orthorhombic Ti2Rh3Pd3 in Pmmm, no. 47 by r²SCAN → formation energy -0.62 eV/atom
TiVN in P4/nmm by r²SCAN → formation energy -1.35 eV/atom
Na3ErBr6 in C2 by r²SCAN+rVV10 → formation energy -1.93 eV/atom
HfPd6Te in P4/mmm by r²SCAN → formation energy -0.54 eV/atom
orthorhombic EuGa2Se2S2 in Cccm, no. 66 by r²SCAN+rVV10 → formation energy -1.27 eV/atom
CaAg7Ga5 in Imm2 by r²SCAN → formation energy -0.11 eV/atom
rhombohedral Y3Ni8Ga in R3m, no. 160 by r²SCAN → formation energy -0.37 eV/atom
monoclinic Na2PtRh2O6 in C2/m, no. 12 by r²SCAN → formation energy -1.17 eV/atom
tetragonal TaSi2 in I4/mmm, no. 139 by r²SCAN → formation energy -0.38 eV/atom [observed: TaSi2 (P6222): formation enthalpy = -119.3 kJ/mol (298 K)]
triclinic RuIrTe6 in P-1, no. 2 by r²SCAN+rVV10 → formation energy -0.21 eV/atom
orthorhombic CrO3 in Pmc2_1, no. 26 by r²SCAN+rVV10 → formation energy -1.61 eV/atom [observed: CrO3 (Ama2): formation enthalpy = -140.9 kcal/mol (298 K)]
triclinic Mg4Ga2Al in P-1, no. 2 by r²SCAN → formation energy -0.05 eV/atom
MgNi2Ga in P4/mmm by r²SCAN → formation energy -0.28 eV/atom
Ho2Au in Pnma by r²SCAN → formation energy -0.75 eV/atom
tetragonal CrZn2Ga in P4/mmm, no. 123 by r²SCAN → formation energy -0.06 eV/atom
SiAs in R-3m by r²SCAN+rVV10 → formation energy -0.10 eV/atom
tetragonal HfPd6Au in P4/mmm, no. 123 by r²SCAN → formation energy -0.51 eV/atom
triclinic C14H12N4O4 in P-1, no. 2 by r²SCAN+rVV10 → formation energy -0.17 eV/atom
tetragonal ScZr2Ru5B2 in P4/mbm, no. 127 by r²SCAN → formation energy -0.64 eV/atom
tetragonal Nb2VCo9 in P4/mmm, no. 123 by r²SCAN → formation energy -0.02 eV/atom
Sc4RhPt2Ag in R-3m by r²SCAN → formation energy -1.01 eV/atom
monoclinic Cs4As2O5 in Cm, no. 8 by r²SCAN+rVV10 → formation energy -1.74 eV/atom
cubic MgNi7 in Fm-3m, no. 225 by r²SCAN → formation energy 0.00 eV/atom
orthorhombic CaFeTa2N4 in Cmcm, no. 63 by r²SCAN → formation energy -1.10 eV/atom